Calculated properties

## In3GaAl2Sb5P (Cm)
MS0 results
electron effective mass: 0.05 m_e

## hemusite (Cu6SnMoS8), shear strain of +5.4% between the [110] and [001] directions
HSE results
remark: doubtful
electron effective mass: 1.92 m_e

## TiO2 (P3121)
GGA-PBEsol results
electron effective mass: 1.15 m_e
experimental value: TiO2 (anatase, I41/amd): electron mass = 1 m_e (smallest effective mass, slightly oxygen-deficient)

## Ba2ScBiO6 (Fm-3m)
AK13 results
electron effective mass: 0.52 m_e

## InS (Pnnm)
r²SCAN results
electron effective mass: 0.37 m_e
experimental value: electron mass = 0.4 m_e (orthorhombic)

## YAl2BN4 (P2/m)
GGA-PBEsol results
electron effective mass: 0.40 m_e

## S (Cmcm), pressure: 4.5 GPa
r²SCAN results
electron effective mass: 0.51 m_e

## Zn2CdTe3 (Cmc21)
GGA-PBEsol results
electron effective mass: 0.08 m_e